Calculated properties

crystal, case, method, remark, net Rh growth per cycle (100 °C) [atoms/nm²], net Rh growth per cycle (200 °C) [atoms/nm²], net Rh growth per cycle (300 °C) [atoms/nm²]
ABC-type thermal ALD process MeCpRh(CHD) → O2 → CH3OH for Rh on Rh(111), "doses: 10 Pa for 2 s then 100 Pa for 10 s then 100 Pa for 10 s, with 5 s purges, chd: 1,3-cyclohexadiene", a mean-field microkinetic model on RPBE//rev-vdW-DF2 (worse than guessing on published processes), "this model missed its lab check; the model has no sink for the precursor's carbon, so any that stays limits growth; no growth of Rh, with solid RhO2 favoured; that may be false, as this functional puts deposition too far uphill", 0.00, 0.00, 0.00